Simulation summary

According to r²SCAN+SOC, the (110) surface plane of TiWN in I41md (6.0 Å thin film) has a surface energy γ of 3.02 J m⁻².
According to DFT-PBEsol, the (010) surface of Ca2AlGeAs in P21/m (4.2 Å film) has a surface energy γ of 0.91 J m⁻².
According to DFT-r2SCAN, the (010) surface plane of Ba2CoB2O6 in C2/m (7.9 Å thin film) (remark: not the ground state) has a surface energy γ of 0.97 J m⁻².
According to DFT-HSE06, the (110) surface plane of Ag3Br2Cl2 in P-1 (9.2 Å thin film) (remark: doubtful: it includes the strain energy of another functional's geometry) has a surface energy γ of 0.10 J m⁻².
According to DFT-r2SCAN, the (110) surface plane of ZrNb3C2N2 in P4/mmm (11.1 Å thin film) has a surface energy γ of 1.37 J m⁻².
According to vdW-DF2, the (11-20) surface plane of Pb3Sn2STe4 in R3m (8.9 Å thin film) (remark: doubtful: it includes the strain energy of another functional's geometry) has a surface energy γ of 0.23 J m⁻².
At the DFT-r2SCAN level, the (311) surface plane of L12 Fe3Ge (4.3 Å thin film) (remark: doubtful: the cells may differ in a second way, such as a distortion that only some of them made, so their differences needn't come from the stated change) shows a surface energy γ of 1.81 J m⁻².
According to MACE-MPA-0 (machine-learned potential), the (010) surface plane of orthorhombic KCNS (6.6 Å thin film) has a surface energy γ of 0.18 J m⁻².
According to DFT-PBEsol, the (100) surface plane of FrLiZnPo2 in I-4m2 (6.8 Å thin film) has a surface energy γ of 0.34 J m⁻².
According to PET-OMAD-S (machine-learned potential), the (100) surface plane of Sc5PSe4 in I4/m (4.3 Å thin film) has a surface energy γ of 1.00 J m⁻².
According to PET-OMAD-S (machine-learned potential), the (100) surface plane of SnS in I4/m (11.1 Å thin film) has a surface energy γ of 0.11 J m⁻².
At the DFT-r2SCAN level, the (10-10) surface of ScRu3Sn2 in P-3m1 (3.9 Å film) shows a surface energy γ of 1.99 J m⁻².